Crystal, Symmetry, Theory, Shortest distance from Cu to its first shell of neighbours [Å], Longest distance from Cu to its first shell of neighbours [Å]
monoclinic Cu2GeS3, Cc, r2SCAN, 2.274, 2.304